When a B–N defect pair (B_Ga–N_i) in wurtzite GaN (space group P6_3mc, no. 186) (charge +2, Cs symmetry, local vibrational mode: the 5th highest of 11, mostly of atoms other than the defect's N and B) is calculated with r²SCAN, the isotope shift of the harmonic wavenumber (¹⁰B in place of ¹¹B at the defect's B) is 2.3 cm-1.